First-principles data

Task: estimate the harmonic transition-state theory on r2SCAN+rVV10//rev-vdW-DF2 result for AlI2* → AlI* + I* on the Al-terminated Ni2Al3(10-11) surface (remark: the same calculation in rev-vdW-DF2 missed its lab check on barriers).
Answer: log10 of the forward rate constant in s⁻¹ (200 °C) 12.0, log10 of the forward rate constant in s⁻¹ (300 °C) 12.0, log10 of the forward rate constant in s⁻¹ (400 °C) 12.1 and log10 of the backward rate constant in s⁻¹ (300 °C, per site at unit coverages) 6.1